CdHgS2 (C2) by PBE -> theoretical smallest valence-to-conduction band gap at the same k-point 0.858 eV
B2 RhAl (Pm-3m), at 2.5 GPa by PBEsol -> DOS within ~0.2 eV of E_F 0.261 states/eV per atom, average v_F 5.768 10⁵ m/s, direction-averaged Drude plasma frequency 4.942 eV, ⟨ρλ⟩ (orientational average) 16.96 10⁻¹⁶ Ω m²
MoN6Zr5 (P-6m2, hexagonal) by PET-OMAD-S (machine-learned potential) -> V/N 11 Å3/atom
Te2W, nanosheet by HSE06@PBE -> theoretical band gap E_g 1.5 eV
Co2NiS4 (C2/m, monoclinic) by PET-OMat-S (machine-learned potential) -> V/N 14 Å3/atom
BaHfO6SnTi (F-43m, cubic) by PBE -> one-third of the trace of the high-frequency dielectric tensor 6.875
BrClH2Sr2 (P4mm, tetragonal), -0.8% uniaxial strain along [100] by LDA -> V/N 19 Å3/atom
Cd2Pt (Fm-3m, cubic) by PBEsol -> stiffness matrix element C44 15.19 GPa
Ge4NiPdPt2 (Pm, monoclinic), at 4.5 GPa by PBE -> length of lattice vector a 5.642 Å, b lattice parameter 3.620 Å, lattice constant c 6.088 Å, D_calc 11.30 g/cc, avg. NN distance r_NN 2.450 Å, d_min(Ge–first shell) 2.421 Å
BiSbTe3 (Immm, orthorhombic) by TPSS -> DOS within ~0.2 eV of E_F 0.640 states/eV per atom
LiNa2CuSe2 (P-6m2), -1% biaxial strain in the (0001) plane by PBEsol -> V/N 19 Å3/atom
LaNaO6Ti2 (I-42m, tetragonal), +1.2% biaxial strain in the (100) plane by PBE -> lattice constant c 7.970 Å, D_calc 4.909 g/cc, avg. NN distance r_NN 2.086 Å, d_min(Ti–first shell) 1.968 Å, first-shell Ti bond distance (max.) 2.000 Å, lattice strain perpendicular to the (100) planes -0.903 %